Computed values

rigid-ion Morse (force field) gives BST50 (Fm-3m, no. 225) (remark: doubtful: the cell and its end members may not have kept one structure) a mixing enthalpy with respect to I4/mcm SrTiO3 and I4/mcm BaTiO3 of 5.880 meV per atom.